Simulation summary

Crystal	Case	Theory	Remark	Result
near-interface N_O in an a-HfO2/a-InGaZn4O7 stack	mixed Hf/In/Zn coordination (1/1/2), 0.8 Å inside a-InGaZn4O7 from interface 2	HSE06	one site in one model; a metastable level; the glass itself may hold the carrier; includes a wider rearrangement of the stack; not converged with the cell's size; this method missed its lab check; includes rebonding	vertical charge transition level above the VBM of amorphous InGaZn4O7 (charge +1 → +2) 0.41 eV; E_relax after vertical transition (+1 → +2) 1.92 eV; ΔQ (+2/+1) 22.6 amu^½ Å
oxygen interstitial close to the amorphous Al2O3/amorphous InGaZn4O7 interface	0.1 Å from interface 1 in a-Al2O3, bonded to 2 O for q = +2 and to 2 Al + 3 Zn for q = -2	HSE06	one site in one model; a metastable level; includes a wider rearrangement of the stack; the defect moves or rebonds away from this site; not converged with the cell's size; this method missed its lab check; includes rebonding	vertical charge transition level above the VBM of amorphous InGaZn4O7 (charge -1 → -2) 2.62 eV; E_relax after vertical transition (-1 → -2) 1.44 eV; vertical charge transition level above the VBM of amorphous InGaZn4O7 (charge -2 → -1) 0.29 eV; E_relax after vertical transition (-2 → -1) 0.89 eV; ΔQ (-1/-2) 7.4 amu^½ Å